Computed values

O-substituted N dangling bond with two Si back-bonds near the Si3N4/polar Al0.25Ga0.75N interfaces, Al0.25Ga0.75N(000-1)/a-Si3N4, N face, interface 2, distance 1.8 Å into a-Si3N4
functional: TASK
remark: one site in one model; a metastable level in HSE06; a nearby site is lower; a lower state of another sort isn't counted; the defect moves or rebonds away from this site; the same calculation in HSE06 missed its lab check
thermodynamic charge transition level ε(-1/-2) referenced to the Al0.25Ga0.75N valence band maximum: 1.72 eV

Al vacancy close to the SiO2/Al0.25Ga0.75N interface for the two polar orientations of Al0.25Ga0.75N, 5.8 Å from interface 1 toward the Al0.25Ga0.75N bulk, metal-polar (0001) Al0.25Ga0.75N/SiO2 boundary, bonds to 4 N
functional: DFT-r2SCAN
remark: one site in one model; not converged with the cell's size; the same calculation in HSE06 missed its lab check
thermodynamic charge transition level ε(-1/-2) referenced to the Al0.25Ga0.75N valence band maximum: 1.40 eV

nitrogen dangling bond with three Al neighbours plus an added F atom, near the interface of an Al2O3 on Al0.25Ga0.75N(0001) stack, at a depth of 1.3 Å in Al0.25Ga0.75N, measured from interface 2 between its N face (000-1) and Al2O3
functional: DFT-HSE06
remark: one site in one model; a lower structure may be missing; the passivant doesn't stay bonded at the defect; the defect moves or rebonds away from this site; this method missed its lab check
thermodynamic charge transition level ε(0/-1) referenced to the Al0.25Ga0.75N valence band maximum: 1.45 eV
thermodynamic charge transition level ε(-1/-2) referenced to the Al0.25Ga0.75N valence band maximum: 1.97 eV

an Al vacancy near the interface of pseudomorphic Al0.25Ga0.75N on GaN(0001), 6.1 Å into the Al0.25Ga0.75N from interface 2, the N face, (000-1), of GaN against Al0.25Ga0.75N, at a site bonded to 4 N
functional: DFT-HSE06
remark: one site in one model; this method missed its lab check
thermodynamic charge transition level ε(-1/-2) referenced to the Al0.25Ga0.75N valence band maximum: 2.01 eV
E_CBM(Al0.25Ga0.75N) − ε(-1/-2): 1.70 eV